{"formula": "tetragonal EuNi2Ge2", "sg": "I4/mmm", "case": "-0.5% uniaxial deformation along [110]", "xc": "DFT (PBE)", "net magnetic moment μ [μ_B/atom]": 1.38}
{"formula": "InAlN2", "sg": "P3m1", "case": "on the lattice of GaAlN2", "xc": "DFT (PBE)", "electron effective mass m* [mₑ]": 0.21}